r2SCAN+rVV10 predicts that ZrCl4 on hydroxylated α-cristobalite SiO2(101) with 4.9 Q3 silanols per nm² (coverage 0.61 × 10¹⁴ cm⁻², molecular state) (remark: this method missed its lab check) has an adsorption energy (negative if bound) of -1.07 eV.

CCSD(T)-corrected RPA+rSE//r2SCAN+rVV10 predicts that SiH4 on OH-terminated Si(111), all top-layer Si dangling bonds capped by OH (coverage 0.87 × 10¹⁴ cm⁻², molecular state) (remark: not checked against measurements; an idealized termination) has an adsorption energy (negative if bound) of -0.19 eV.

RPBE-D3//r2SCAN+rVV10 predicts that SiH(NMe2)3 adsorbed on hydroxylated α-Al2O3(0001), with 15.3 bridging OH per nm² (coverage 0.73 × 10¹⁴ cm⁻², molecular state) (remark: not checked against measurements) has an adsorption energy (negative if bound) of -0.90 eV.

r2SCAN+rVV10 predicts that N2H4 on chlorinated monoclinic HfO2(-111) with 2.3 terminal and 6.9 bridging Cl per nm² (coverage 0.76 × 10¹⁴ cm⁻², molecular state) (remark: not checked against measurements) has an adsorption energy (negative if bound) of -0.77 eV.

rev-vdW-DF2 predicts that Ru(dmpd)2 adsorbed on Ru(0001) precovered with 7.5 O per nm² (1.59 nm² cell, dmpd: 2,4-dimethylpentadienyl) (remark: this method missed its lab check on clean surfaces) has an adsorption energy E_ads (negative = bound) of -1.12 eV and a ΔΔE_ads vs. clean surface (positive = weaker binding) of 0.00 eV.

optB88-vdW//rev-vdW-DF2 predicts that H2O* on Mo(110) (remark: the same calculation in rev-vdW-DF2 missed its lab check) has an adsorption energy E_ads (negative = bound) of -0.69 eV.